Computed values

In2NiMg2 [I4_1/amd] was studied in DFT (r2SCAN), where its Ni–In nearest-neighbor distance equals 2.62 Å and its Mg–Ni nearest-neighbor distance equals 2.65 Å.
ZnPt2Sr [R-3m] was studied in DFT (r2SCAN), where its Pt–Zn nearest-neighbor distance equals 2.57 Å, its Sr–Pt nearest-neighbor distance equals 3.17 Å and its Sr–Zn nearest-neighbor distance equals 3.26 Å.
Within r2SCAN+U, TiCs2F5 [Pmmm] is found to have a Ti–F nearest-neighbor distance of 1.95 Å and a Cs–F nearest-neighbor distance of 3.12 Å.
Within DFT (r2SCAN), D03 Mg3Y is found to have a minimum Mg–Mg interatomic distance of 3.17 Å and an Y–Mg nearest-neighbor distance of 3.17 Å.